Crystal	Case	Method	Remark	Ni–N distance in the transition state, breaking bond [Å]	Length of the forming N-H bond in the transition state [Å]	Rigid-slab imaginary frequency at the first-order saddle point, given as a positive number [cm⁻¹]	net Bader charge of the adsorbate at the transition state [e]	Zero-point energy correction to the forward activation energy [eV]
reaction Ni(iPr-amd)* + H* → Ni* + HiPr-amd* on Ni-terminated δ-Ni2Si(100) (axes b < a < c)	HiPr-amd: N,N'-diisopropylacetamidine, iPr-amd: N,N'-diisopropylacetamidinate	rev-vdW-DF2	the saddle is only one stage's, and another may be higher; DFT didn't follow the whole path	1.91	1.50	1087	-0.17	-0.03